crystal, space group, method, result
TiSiO₄, Cmmm, HSEsol, calculated energy band gap 2.63 eV
fcc CoH, -, r2SCAN, net spin moment 0.72 μ_B/atom